DFT results

SnSiP2 in P3m1, #156 was studied in DFT-PBE, where its frequency of the lowest Γ-point optical mode (negative values denote imaginary frequencies) equals 70.96 cm^-1.